{"formula": "CrSeI", "sg": "P42/mmc", "case": "transition: Curie", "xc": "r²SCAN fit to orders, Monte Carlo", "TC (energy-mapping method) [K]": 168}
{"formula": "AgMnIO6", "sg": "P312", "case": "transition: Curie", "xc": "r²SCAN+U fit to orders, Monte Carlo", "TC (energy-mapping method) [K]": 29}